Simulation summary

InAl₄Sb₃As₂ in I4̄m2, tetragonal by hybrid DFT (HSE06) → transverse speed of sound in a polycrystal 2.778 km/s, elastic Debye temperature 303.6 K
TaMo₃ in Fm3̄m, cubic by DFT (PBEsol) → density of states within about 0.2 eV of the Fermi level 0.489 states/eV per atom, mean Fermi velocity 6.922 10⁵ m/s, Drude plasma energy (mean over directions) 7.385 eV, resistivity times mean free path, ρλ (mean over directions) 7.384 10⁻¹⁶ Ω m²
AuPd2In in P4/mmm by DFT (LDA) (remark: doubtful: it includes the strain energy of another functional's geometry) → energy of formation -0.44 eV/atom
SrCuP in P6₃/mmc, hexagonal by HSEsol (remark: doubtful) → theoretical smallest direct gap 1.166 eV
CrFe₂Pd₂ in I4/mmm, tetragonal by DFT (r2SCAN) (remark: doubtful) → volume 13.7 Å³/atom
HfSi₂C₃ in Pmm2, orthorhombic by HSE03 → theoretical band gap 0.89 eV
cubic dicalcium stannide by hybrid DFT (HSE06) → volume 36.1 Å³/atom
AgAl₅ in P2/m, monoclinic by DFT (LDA) → density of states within about 0.2 eV of the Fermi level 0.361 states/eV per atom
TiV₄W in F4̄3m, cubic, biaxial ε_∥ = +2%, (001) plane by SevenNet-l3i5 (machine-learned potential) → volume 14.9 Å³/atom
Hg₃ZnSe₂Te₂ in Amm2, orthorhombic by HISS → theoretical smallest direct gap 0.577 eV, hole mass (harmonic mean over directions) 0.114 m_e
Ti2VGe6 in C222 by DFT (r2SCAN) → volume 15.3 Å³/atom
Sn₂Pb₃SeTe₄ in R3m, rhombohedral by r²SCAN+rVV10 → volume 32.1 Å³/atom
Ga₅PAs₂Sb₂ in R3m, rhombohedral by PET-MAD-S 1.6 (machine-learned potential) → bulk modulus 59 GPa
Heusler MnIr₂Al in Fm3̄m, cubic by DFT (PBEsol) → net moment 1.00 μB/atom
HfZr₄ in Immm, orthorhombic, biaxial ε_∥ = -2%, (010) plane by hybrid DFT (HSE06) → theoretical band gap 0.00 eV
CsRbAu₂O₄ in Amm2, orthorhombic by r²SCAN+D3(BJ)-ATM → mean electronic relative permittivity 3.412, long-wavelength refractive index (mean over directions) 1.847